We ran r²SCAN on In2 Mg1 Zr1 (space group I4/mmm) and found that its quadrupole coupling size (Zr) is 3.20 MHz and its highest NQR line (Zr) is 0.959 MHz.
When Ca2PdScO6 (space group P21/c) is calculated with r²SCAN, the quadrupole coupling size (Sc) is 3.87 MHz and the highest NQR line (Sc) is 0.788 MHz.
When Al4 As2 Ba1 O12 (space group I4/m) is calculated with r²SCAN, the quadrupole coupling size (Al) is 1.90 MHz, the highest NQR line (Al) is 0.510 MHz, the field gradient Vzz (As) is 1.07 ×10²¹ V/m², the field gradient's asymmetry (As) is 0.78, the quadrupole coupling size (As) is 8.06 MHz and the highest NQR line (As) is 4.42 MHz.
We ran r²SCAN on As1 Ga1 O1 Sr1 (space group P63mc) and found that its quadrupole coupling size (Ga) is 17.3 MHz, its highest NQR line (Ga) is 8.66 MHz, its field gradient Vzz (As) is -12.1 ×10²¹ V/m², its field gradient's asymmetry (As) is 0.00, its quadrupole coupling size (As) is 91.0 MHz and its highest NQR line (As) is 45.5 MHz.
When Ag1 La2 N1 Ru1 (space group P4/mmm) is calculated with r²SCAN, the quadrupole coupling size (N) is 1.55 MHz and the highest NQR line (N) is 1.16 MHz.
We ran r²SCAN on As2 La1 Rh5 (space group Immm) and found that its quadrupole coupling size (As) is 77.5 MHz and its highest NQR line (As) is 38.8 MHz.
We ran r²SCAN on La3 N1 Ru1 (space group Pnma) and found that its quadrupole coupling size (N) is 0.200 MHz and its highest NQR line (N) is 0.173 MHz.
We ran r²SCAN on F6 Mg1 Nb1 (space group C2/m) and found that its quadrupole coupling size (Nb) is 96.4 MHz and its highest NQR line (Nb) is 15.2 MHz.
When Ce1 In1 K1 Se3 (space group P21/m) is calculated with r2SCAN+rVV10, the quadrupole coupling size (In) is 112 MHz and the highest NQR line (In) is 17.7 MHz.
We ran r²SCAN on Ga1 Ni1 Pr1 (space group Pnma) and found that its quadrupole coupling size (Ga) is 17.0 MHz and its highest NQR line (Ga) is 8.90 MHz.
When Bi1 Ca2 O6 Rb3 (space group C2/m) is calculated with r²SCAN, the quadrupole coupling size (Bi) is 73.2 MHz and the highest NQR line (Bi) is 12.2 MHz.
When Pd2Au8In (space group C2/m) is calculated with r²SCAN, the quadrupole coupling size (In) is 18.8 MHz and the highest NQR line (In) is 2.95 MHz.
When Li2 Mo1 Na2 O4 (space group P-1) is calculated with r2SCAN+U, the quadrupole coupling size (Li) is 0.117 MHz, the highest NQR line (Li) is 0.064 MHz, the field gradient Vzz (Mo) is 8.87 ×10²¹ V/m², the field gradient's asymmetry (Mo) is 0.15, the quadrupole coupling size (Mo) is 4.72 MHz and the highest NQR line (Mo) is 1.41 MHz.
We ran r²SCAN on As3 Bi1 Rh4 Sr2 (space group P-4m2) and found that its quadrupole coupling size (Bi) is 559 MHz and its highest NQR line (Bi) is 93.1 MHz.
We ran r²SCAN on Cu1 Ge2 Mg2 Pd1 (space group Ibam) and found that its quadrupole coupling size (Pd) is 40.2 MHz, its highest NQR line (Pd) is 11.9 MHz, its field gradient Vzz (Cu) is -1.52 ×10²¹ V/m², its field gradient's asymmetry (Cu) is 0.15, its quadrupole coupling size (Cu) is 8.08 MHz and its highest NQR line (Cu) is 4.06 MHz.
When Cu1 Ga4 Mn2 (space group I4/mmm) is calculated with r²SCAN, the quadrupole coupling size (Cu) is 2.25 MHz, the highest NQR line (Cu) is 1.13 MHz, the field gradient Vzz (Ga) is 8.72 ×10²¹ V/m², the field gradient's asymmetry (Ga) is 0.80, the quadrupole coupling size (Ga) is 36.0 MHz and the highest NQR line (Ga) is 19.9 MHz.